[r²SCAN+rVV10] acetic acid adsorbed on amorphous SiO2 with 4.1 Si-CH3 per nm², 0.69 intact molecules per nm² (remark: one small patch, and a learned potential made the glass; at best metastable, as a reacted form is lower in r2SCAN+rVV10): deformation energy of the surface = 0.04 eV, deformation energy of the adsorbate = 0.01 eV, interaction energy of the deformed adsorbate and surface = -0.64 eV, nonlocal dispersion term of the adsorption energy = -0.28 eV
[r²SCAN+rVV10] ZrCp(NMe2)3 adsorbed on hydroxylated α-Al2O3(0001), with 15.3 bridging OH per nm², 0.73 intact molecules per nm²: deformation energy of the surface = 0.05 eV, deformation energy of the adsorbate = 0.19 eV, interaction energy of the deformed adsorbate and surface = -1.36 eV, nonlocal dispersion term of the adsorption energy = -0.74 eV
[r²SCAN+rVV10] TaCl5 on a (2×2)-O overlayer at hcp hollows on Ru(0001), θ_O = 1/4 ML, 0.99 intact molecules per nm²: deformation energy of the surface = 0.33 eV, deformation energy of the adsorbate = 2.18 eV, interaction energy of the deformed adsorbate and surface = -5.59 eV, nonlocal dispersion term of the adsorption energy = -0.93 eV, zero-point energy change on adsorption = 0.02 eV, highest harmonic wavenumber of the adsorbate = 369 cm-1
[r²SCAN+rVV10] trimethyl(pyrrolidino)silane adsorbed on Si0.5Ge0.5(100)-(2×1), with one H on each dimer atom, 0.82 intact molecules per nm² (remark: one random arrangement of the alloy): deformation energy of the surface = 0.01 eV, deformation energy of the adsorbate = 0.01 eV, interaction energy of the deformed adsorbate and surface = -0.53 eV, nonlocal dispersion term of the adsorption energy = -0.41 eV
[r²SCAN+rVV10] Mo(CO)6 adsorbed on the clean RuAl(110) surface, 1.00 intact molecules per nm² (remark: at best metastable, as a reacted form is lower in r2SCAN+rVV10): deformation energy of the surface = 0.44 eV, deformation energy of the adsorbate = 3.98 eV, interaction energy of the deformed adsorbate and surface = -8.23 eV, nonlocal dispersion term of the adsorption energy = -0.92 eV
[r²SCAN+rVV10] CO2 on unpassivated NiSi(010) in Pnma notation (short axis = b), 0.89 intact molecules per nm² (remark: the thin slab distorts; the surface is metastable, as it has a lower form): deformation energy of the surface = 0.24 eV, deformation energy of the adsorbate = 3.79 eV, interaction energy of the deformed adsorbate and surface = -5.35 eV, nonlocal dispersion term of the adsorption energy = -0.19 eV, zero-point energy change on adsorption = 0.00 eV, highest harmonic wavenumber of the adsorbate = 1759 cm-1
[r²SCAN+rVV10] pyridine adsorbed on β-Si3N4(0001) with 6.0 F and 6.0 NH per nm², 0.67 intact molecules per nm²: deformation energy of the surface = 0.02 eV, deformation energy of the adsorbate = 0.00 eV, interaction energy of the deformed adsorbate and surface = -0.52 eV, nonlocal dispersion term of the adsorption energy = -0.26 eV
[r²SCAN+rVV10] SiH4/InP(100)-(2×2), P dimers with one H apiece, 0.72 intact molecules per nm²: deformation energy of the surface = 0.00 eV, deformation energy of the adsorbate = 0.00 eV, interaction energy of the deformed adsorbate and surface = -0.29 eV, nonlocal dispersion term of the adsorption energy = -0.17 eV, zero-point energy change on adsorption = 0.03 eV, highest harmonic wavenumber of the adsorbate = 2253 cm-1
[r²SCAN+rVV10] atomic Br adsorbed on bare anatase TiO2(101), 0.86 adsorbates per nm²: deformation energy of the surface = 0.12 eV, interaction energy of the deformed adsorbate and surface = -0.69 eV, nonlocal dispersion term of the adsorption energy = -0.15 eV, zero-point energy change on adsorption = 0.01 eV, highest harmonic wavenumber of the adsorbate = 105 cm-1
[r²SCAN+rVV10] benzene adsorbed on 4H-SiC(0001), with one OH on each top Si atom, coverage 1.02 per nm², intact (remark: an idealized termination): deformation energy of the surface = 0.02 eV, deformation energy of the adsorbate = 0.00 eV, interaction energy of the deformed adsorbate and surface = -0.47 eV, nonlocal dispersion term of the adsorption energy = -0.30 eV
[r²SCAN+rVV10] SiH2(NEt2)2 adsorbed on bare AlN(10-10), 0.59 intact molecules per nm² (remark: partly dissociated, with a bond stretched by over 18%): deformation energy of the surface = 0.95 eV, deformation energy of the adsorbate = 4.92 eV, interaction energy of the deformed adsorbate and surface = -10.40 eV, nonlocal dispersion term of the adsorption energy = -0.87 eV
[r²SCAN+rVV10] Hf(OtBu)4 adsorbed on amorphous HfO2 with 6.7 OH per nm², 0.42 intact molecules per nm² (remark: one small patch, and a learned potential made the glass): deformation energy of the surface = 2.00 eV, deformation energy of the adsorbate = 2.38 eV, interaction energy of the deformed adsorbate and surface = -6.88 eV, nonlocal dispersion term of the adsorption energy = -1.33 eV
[r²SCAN+rVV10] N2O adsorbed on fluorinated monoclinic ZrO2(-111), with 18.0 F per nm², coverage 0.75 per nm², intact (remark: the surface is metastable, as it has a lower form): deformation energy of the surface = 0.11 eV, deformation energy of the adsorbate = 0.01 eV, interaction energy of the deformed adsorbate and surface = -0.50 eV, nonlocal dispersion term of the adsorption energy = -0.20 eV, zero-point energy change on adsorption = 0.03 eV, highest harmonic wavenumber of the adsorbate = 2359 cm-1
[r²SCAN+rVV10] HfCp2Me2 adsorbed on diamond(100)-(2×1), with one H on each dimer atom, 0.99 intact molecules per nm²: deformation energy of the surface = 0.00 eV, deformation energy of the adsorbate = 0.00 eV, interaction energy of the deformed adsorbate and surface = -0.59 eV, nonlocal dispersion term of the adsorption energy = -0.52 eV
[r²SCAN+rVV10] GaMe3 adsorbed on Si(111), with one Cl on each top Si atom, 0.87 intact molecules per nm²: deformation energy of the surface = 0.00 eV, deformation energy of the adsorbate = 0.01 eV, interaction energy of the deformed adsorbate and surface = -0.39 eV, nonlocal dispersion term of the adsorption energy = -0.25 eV
[r²SCAN+rVV10] hexafluoroacetylacetone (enol) adsorbed on bare Ge(100), with buckled dimers (p(2×2)), coverage 0.78 per nm², intact: deformation energy of the surface = 0.55 eV, deformation energy of the adsorbate = 2.56 eV, interaction energy of the deformed adsorbate and surface = -4.97 eV, nonlocal dispersion term of the adsorption energy = -0.50 eV
[r²SCAN+rVV10] Zr(NMe2)4 adsorbed on bare Ir(111), 0.98 intact molecules per nm²: deformation energy of the surface = 0.40 eV, deformation energy of the adsorbate = 2.85 eV, interaction energy of the deformed adsorbate and surface = -7.38 eV, nonlocal dispersion term of the adsorption energy = -1.52 eV
[r²SCAN+rVV10] Mn(MeCp)(CO)3 adsorbed on bare Cu(111), coverage 1.14 per nm², intact: deformation energy of the surface = 0.01 eV, deformation energy of the adsorbate = 0.01 eV, interaction energy of the deformed adsorbate and surface = -0.68 eV, nonlocal dispersion term of the adsorption energy = -0.55 eV
[r²SCAN+rVV10] HF adsorbed on the clean In0.5Ga0.5As(110) surface, 0.69 intact molecules per nm² (remark: the alloy is an ordered stand-in): deformation energy of the surface = 0.07 eV, deformation energy of the adsorbate = 0.06 eV, interaction energy of the deformed adsorbate and surface = -0.76 eV, nonlocal dispersion term of the adsorption energy = -0.08 eV, zero-point energy change on adsorption = 0.04 eV, highest harmonic wavenumber of the adsorbate = 3089 cm-1
[r²SCAN+rVV10] GaMe3 adsorbed on Co(0001), with a full layer of H in fcc hollows, 1.19 intact molecules per nm²: deformation energy of the surface = 0.01 eV, deformation energy of the adsorbate = 0.03 eV, interaction energy of the deformed adsorbate and surface = -0.60 eV, nonlocal dispersion term of the adsorption energy = -0.40 eV
[r²SCAN+rVV10] Ni(111) with adsorbed SiF4 and no other surface species or termination layer, 1.20 intact molecules per nm²: deformation energy of the surface = 0.00 eV, deformation energy of the adsorbate = 0.00 eV, interaction energy of the deformed adsorbate and surface = -0.32 eV, nonlocal dispersion term of the adsorption energy = -0.22 eV, zero-point energy change on adsorption = 0.01 eV, highest harmonic wavenumber of the adsorbate = 1022 cm-1
[r²SCAN+rVV10] EtOH adsorbed on bare C54-TiSi2(001), 0.64 intact molecules per nm² (remark: the thin slab distorts; the surface is metastable, as it has a lower form): deformation energy of the surface = 0.06 eV, deformation energy of the adsorbate = 0.04 eV, interaction energy of the deformed adsorbate and surface = -1.34 eV, nonlocal dispersion term of the adsorption energy = -0.24 eV
[r²SCAN+rVV10] CF3 adsorbed on the clean TiN(100) surface, 0.86 intact molecules per nm²: deformation energy of the surface = 0.34 eV, deformation energy of the adsorbate = 0.96 eV, interaction energy of the deformed adsorbate and surface = -4.02 eV, nonlocal dispersion term of the adsorption energy = -0.22 eV, zero-point energy change on adsorption = 0.00 eV, highest harmonic wavenumber of the adsorbate = 1124 cm-1
[r²SCAN+rVV10] W(110) with adsorbed RuO4 and no other surface species or termination layer, 0.88 intact molecules per nm² (remark: partly dissociated, with a bond stretched by over 18%; at best metastable, as a reacted form is lower in r2SCAN+rVV10): deformation energy of the surface = 0.28 eV, deformation energy of the adsorbate = 8.52 eV, interaction energy of the deformed adsorbate and surface = -17.00 eV, nonlocal dispersion term of the adsorption energy = -0.54 eV, zero-point energy change on adsorption = -0.02 eV, highest harmonic wavenumber of the adsorbate = 977 cm-1
[r²SCAN+rVV10] chlorine atom bound to the bare titanium(0001) surface, 0.84 adsorbates per nm² (remark: the slab's magnetism is unchecked; the slab's magnetism is probably much exaggerated): deformation energy of the surface = 0.06 eV, interaction energy of the deformed adsorbate and surface = -5.27 eV, nonlocal dispersion term of the adsorption energy = -0.14 eV, zero-point energy change on adsorption = 0.03 eV, highest harmonic wavenumber of the adsorbate = 308 cm-1
[r²SCAN+rVV10] benzaldehyde adsorbed on bare θ-TaN(0001), ending in Ta, coverage 1.12 per nm², intact (remark: the surface is metastable, as it has a lower form): deformation energy of the surface = 0.31 eV, deformation energy of the adsorbate = 5.19 eV, interaction energy of the deformed adsorbate and surface = -11.66 eV, nonlocal dispersion term of the adsorption energy = -0.88 eV
[r²SCAN+rVV10] HfCl4 on fluorinated bixbyite In2O3(111) (3.4 bridging F/nm²), 0.56 intact molecules per nm² (remark: a bond of the surface opens): deformation energy of the surface = 2.71 eV, deformation energy of the adsorbate = 2.09 eV, interaction energy of the deformed adsorbate and surface = -7.59 eV, nonlocal dispersion term of the adsorption energy = -0.59 eV, zero-point energy change on adsorption = 0.03 eV, highest harmonic wavenumber of the adsorbate = 403 cm-1
[r²SCAN+rVV10] Hf(MeCp)2Me(OMe) adsorbed on Mo(110), with half a layer of O in threefold hollows (2×1), 0.55 intact molecules per nm² (remark: at best metastable, as a reacted form is lower in r2SCAN+rVV10): deformation energy of the surface = 0.15 eV, deformation energy of the adsorbate = 1.36 eV, interaction energy of the deformed adsorbate and surface = -3.18 eV, nonlocal dispersion term of the adsorption energy = -0.91 eV